DFT results

## additional O atom in a-W₂N, in one cell, at the most stable site, with nearby atoms W 1.99, W 2.05, W 2.25, N 2.27 Å away, without zero-point energy
DFT (r2SCAN) results
remark: not checked against measurements; a cell of the glass isn't fully settled; a learned potential made the glass
solution energy E_sol at the lowest-energy site (per atom, referenced to triplet O₂ gas): -2.67 eV

## additional F atom in a-TiSi, energetically most favourable site in one cell, with titanium neighbours 1.98, 2.12, 2.20 and 2.26 Å away, ZPVE omitted
RPBE on rescaled r2SCAN geometries results
remark: not checked against measurements; a most stable site has a host atom moved to another place, and a lower one may have been missed; a learned potential made the glass
lowest site solution energy per atom referenced to gaseous F₂: -2.53 eV